With r²SCAN+rVV10, we obtain for MnCo (Pm-3m) a maximum magnetic moment on an individual atom of 3.00 μB, a saturation magnetization of 2.07 T, an absolute DOS spin polarization at E_F of 86 % and an E(lowest non-FM order) − E(FM) of 55 meV per magnetic atom. Calculations on CdCu2S3SnTe (Cm, #8) with r2SCAN meta-GGA yield a mean atomic volume of 23 Å³/atom. Calculations on rhombohedral FNdO (R-3m, #166) with DD-r²SCANH (remark: 4f levels left out) yield a computed bandgap energy of 7.5 eV. With band alignment in G0W0 (on r²SCAN's bands), we obtain for rock salt PbPo(100) (atoms: as cut, against: Si) an IP (G0W0) of 5.09 eV, an electron affinity from one-shot GW of 4.36 eV, a CBO with respect to Si (G₀W₀) of 0.25 eV, a valence band barrier ΔE_v for holes from Si calculated with one-shot GW of -0.84 eV and a lower of the G0W0 electron and hole injection barriers from silicon of -0.84 eV. With r²SCAN+rVV10, we obtain for the (010) surface of Hg2CdTe3 (Cc) a surface energy σ of 0.3 J/m^2. With r2SCAN meta-GGA, we obtain for Mg4AuHg3 intermetallic (P4/mmm, #123) a calculated density of 9.42 g/cm^3, an E_hull (compound itself excluded from the hull) of 1 meV per atom, an energy of cohesion of 1.78 eV atom⁻¹ and a total density of states (TDOS) at E_F of 0.30 per eV per atom. With r2SCAN meta-GGA, we obtain for cobalt gallium germanide (Co6Ga5Ge) (Cmmm, #65) a calculated density of 9.17 g/cm^3, an E_hull (compound itself excluded from the hull) of 24 meV per atom, an energy of cohesion of 4.02 eV atom⁻¹ and a total density of states (TDOS) at E_F of 0.26 per eV per atom. Calculations on AlCu2InS2Se2(100) (P1, #1) with r2SCAN meta-GGA yield a semilocal EA of 4.37 eV and an ionization potential (semilocal DFT) of 5.30 eV.